formula & symmetry & functional & θ$_D$^el [K] \\
\hline
Cr$_2$Si$_6$W & C222, orthorhombic & PBEsol & 687.7 \\
MoO$_9$W$_2$ & Cmmm, orthorhombic & PET-OMAD-S (machine-learned potential) & 587.8 \\
Ti2MnCo & P4/mmm & PBEsol & 493.7 \\
Ir$_3$Ni & Pm$\bar{3}$m, cubic & PBEsol & 410.5 \\
Mg6TeSeO12 & R-3 & PBEsol & 632.7 \\
Al$_6$CoNi$_3$Ru$_2$ & Cmmm, orthorhombic & PBE & 535.0 \\
CdO$_2$Pd & Pmna, orthorhombic & PBEsol & 220.7 \\
ordered PbSe$_{0.25}$S$_{0.75}$ & Pm$\bar{3}$m, cubic & PET-OMat-S (machine-learned potential) & 199.6 \\